First-principles data

[vdW-DF] Al2Ru3Ti (Cmmm) (remark: doubtful: it includes the strain energy of another functional's geometry): ΔH_f = -0.7 eV/atom
[DFT (PBEsol)] RbGdSeS (P2/m): ΔH_f = -1.8 eV/atom
[r2SCAN meta-GGA] GeIr2P2Si (Pm), 2 + 2 superlattice: ΔH_f = -0.6 eV/atom
[r2SCAN meta-GGA] FeHf6Se2 (P-62m): ΔH_f = -0.6 eV/atom